DFT results

Compound; Space group; Functional; Result
CdCl2Fe2I6; #147; r2SCAN+U+rVV10 shifted to the HSE06 gap; "RI (long-wavelength limit) 2.16; electronic contribution to the dielectric constant 4.68; refractive index at 589 nm 2.53; birefringence Δn at long wavelengths 0.130; Δn at 589 nm 0.308; absorption threshold for vertical transitions at α = 1 μm⁻¹ 2.28 eV"
CoRuSb4; #10; r²SCAN; "energy above the ground-state hull 31 meV per atom; cohesion energy 3.71 eV atom⁻¹; calculated density 8.62 g/cm³; formation energy per atom including spin-orbit coupling -0.172 eV atom⁻¹"
BaBiFMg; #129; r2SCAN+rVV10; CBM effective mass 0.36 m_e
Al2CuNi5; #139; r²SCAN; volume per atom 11.1 Å^3/atom
AgPdTe4; #10; r2SCAN+rVV10; "electric field gradient Vzz at Ag -5.00 ×10²¹ V/m²; EFG asymmetry parameter η at the Ag site 0.09; electric field gradient Vzz at Pd -3.23 ×10²¹ V/m²; EFG asymmetry parameter η at the Pd site 0.35; absolute value of the nuclear quadrupole coupling constant of palladium 51.6 MHz; highest Pd NQR frequency 15.1 MHz"
CrRuTaTi; #99; r²SCAN; heat of formation -0.34 eV atom⁻¹
H2I3K3; #12; r2SCAN+rVV10; "minimum H–H interatomic distance 0.75 Å; K–H nearest-neighbor distance 2.81 Å; H–I nearest-neighbor distance 3.08 Å; K–I nearest-neighbor distance 3.47 Å"
TiCoRhZn; F-43m; r²SCAN; "second-order elastic constant C11 250 GPa; second-order elastic constant C12 148 GPa; second-order elastic constant C44 106 GPa"
Pt9VZn2; #123; r2SCAN+SOC; "MAE density -0.27 MJ/m³; MCA energy -0.29 meV per magnetic atom"
C13H12BrCl2NO5; P-1; r2SCAN+rVV10; "valence-band hole effective mass at an angle of 4° to a 4.6 m_e; hole effective mass along a direction 12° from [01−1] 15 m_e"
CaFe2O4; #63; r²SCAN; avg. spin mag. moment per Fe (own + induced) 4.77 μB
Sc2FeAl3; P63/mmc; r²SCAN; "avg. Bader vol. (Sc) 12.3 Å3; avg. Bader vol. (Fe) 23.6 Å3; avg. Bader vol. (Al) 18.2 Å3"
Ag2BaCuF6; #14; r2SCAN+U; "energy above the ground-state hull 79 meV per atom; calculated density 5.67 g/cm³"
CoPdSnTi; #216; r²SCAN; "plasma energy 2.20 eV; square root of the mean-square Fermi velocity 2.50 ×10⁵ m/s; ρ·λ 27.8 ×10⁻¹⁶ Ω m²"
N4Ti5Zr; #12; r²SCAN; "unscreened Drude plasma energy 3.22 eV; minimum principal-axis bare plasma energy ħω_p,min 2.64 eV; lowest plasmon energy 15.03 eV; plasmonic FOM (−Re ε/Im ε) at 633 nm 0.14; solar-weighted absorptance of an optically thick sample 42 %; visible light transmittance of a 10 nm film 25 %"
C6H14Mn2N2O10P2; P21/c; r2SCAN+rVV10; "energy above the ground-state hull 157 meV per atom; cohesion energy 4.61 eV atom⁻¹; calculated density 2.28 g/cm³"
Br8InNa2U; #10; r2SCAN+U; net spin moment 0.25 μ_B/atom
As2NiSc2; #186; r²SCAN; "Ni–As nearest-neighbor distance 2.38 Å; Sc–Ni nearest-neighbor distance 2.63 Å; Sc–As nearest-neighbor distance 2.68 Å"
H6Sr2V; #225; r²SCAN; "avg. Bader vol. (Sr) 18.7 Å3; avg. Bader vol. (V) 11.5 Å3; avg. Bader vol. (H) 10.8 Å3"
NbS2; #194; r2SCAN+rVV10; volume per atom 19.4 Å^3/atom
Nb6W2Mo; C2/m; r²SCAN; "400–700 nm absorption cross section per volume of a sphere in water in the small-particle limit 12 μm²/μm³; 700–1350 nm absorption cross section per volume of a sphere in water in the small-particle limit 4.2 μm²/μm³"
GeNi2Sr2; #166; r2SCAN+rVV10; "electric field gradient Vzz at Sr -4.43 ×10²¹ V/m²; EFG asymmetry parameter η at the Sr site 0.00; absolute value of the nuclear quadrupole coupling constant of strontium 32.7 MHz; highest Sr NQR frequency 5.44 MHz; electric field gradient Vzz at Ni 3.99 ×10²¹ V/m²; EFG asymmetry parameter η at the Ni site 0.00"
Al3CaSi; #107; r²SCAN; "second-order elastic constant C11 70.4 GPa; second-order elastic constant C12 50.7 GPa; second-order elastic constant C13 61.3 GPa; second-order elastic constant C33 117 GPa; second-order elastic constant C44 29.2 GPa; second-order elastic constant C66 20.3 GPa"
Fe2Hf3Pd; #123; r²SCAN; "imaginary dielectric function ε2 (interband only) at 3 eV 14; imaginary dielectric function ε2 (interband only) at 5 eV 11"